Calculated properties

a-HfO₂/a-InGa₃Zn₂O₈ interface with a nearby oxygen vacancy, 2.6 Å into the amorphous InGa3Zn2O8 from interface 2, total charge 0, reaction: the O vacancy + H2 → 2 H on its cations by HISS + transition-state theory with a kT/h prefactor (remark: one path at one site in one model; the H2 is bound to the site; not checked against measurements) => log10 k_f (k_f in s⁻¹, ZPE-corrected) at 125 °C 8.6, log10 k_f (k_f in s⁻¹, ZPE-corrected) at 400 °C 10.6, base-10 logarithm of the reverse rate constant (s⁻¹) including zero-point energy at 125 °C -3.3, base-10 logarithm of the reverse rate constant (s⁻¹) including zero-point energy at 400 °C 3.5
am-In₂O₃, O atom (bonded to 4 In at 2.12 to 2.52 Å), defect-free, melt-quenched sample 4 by r²SCAN with semicore states (remark: such values missed their lab check; a learned potential made the glass) => ¹⁷O quadrupole coupling C_Q (eQV_zz/h) -3.57 MHz
a-SiO₂ surface terminated by 4.1 Si-CH₃ nm⁻², tricarbonyl(trimethylenemethane)ruthenium adsorbed, surface cell area 1.45 nm² by ωB97M-V//r²SCAN+rVV10 (remark: not checked against measurements; one patch of a glass that a learned potential made; the slab may have a lower form) => molecular E_ads, negative for exothermic adsorption -0.58 eV
zinc-blende SiGe, interstitial hydrogen, alloy with ordered site occupancy, spin-only moment 1 μ_B at charge state 0, 0 μ_B at charge state -1 by DD-r²SCAN (remark: one charge is never the lowest (negative U)) => charge-state transition level (0/−) referenced to the VBM 0.19 eV, charge-state transition level (0/−) under the CBM 0.91 eV